Simulation summary

Calculations on a thin film exposing the (100) face of MnKF3 (approximately 9 Å thick, with Cl on the outermost F sites) with PBEsol+DMFT yield a calculated VBM–CBM gap of 5.37 eV.
Calculations on CuMnO2 (No. 98) with HSE06 hybrid DFT (remark: doubtful) yield a calculated VBM–CBM gap of 0.73 eV.
With BEEF-vdW, we obtain for InPt2Ba2(010) surface (No. 15) (film 12.4 angstroms in thickness) a calculated VBM–CBM gap of 0.00 eV.
With HISS, we obtain for the (001) surface of Ag4TeO5 (I4/m) (5.9 Å film) a calculated VBM–CBM gap of 1.71 eV.
Calculations on Ti8Co6PdPt (P2/m) with HSE06 hybrid DFT yield a calculated VBM–CBM gap of 0.00 eV.
Calculations on PdScY(001) surface (No. 62) (film 8.3 angstroms in thickness) with r2SCAN meta-GGA yield a calculated VBM–CBM gap of 0.00 eV.
Calculations on VNi2Te3 (P21/m) with HSE03 yield a calculated VBM–CBM gap of 0.00 eV.
With MS0, we obtain for AgBaSi(11-20) surface (No. 194) (film 4.4 angstroms in thickness) a calculated VBM–CBM gap of 0.00 eV.
With GGA-PBEsol, we obtain for AgSr8(001) surface (No. 139) (film 8.8 angstroms in thickness) a calculated VBM–CBM gap of 0.00 eV.
Calculations on a (100) film of NiAu2In (about 8 Å thick ({110} on the underlying tetragonal axes), with Al for the outermost In) with HSEsol yield a calculated VBM–CBM gap of 0.00 eV.
With GAM, we obtain for Ag2Pt3(001) surface (No. 139) (film 10.1 angstroms in thickness) a calculated VBM–CBM gap of 0.00 eV.
Calculations on a sheet of At2Br (C2) (2 layers) with HSE06+D3(BJ) yield a calculated VBM–CBM gap of 1.66 eV.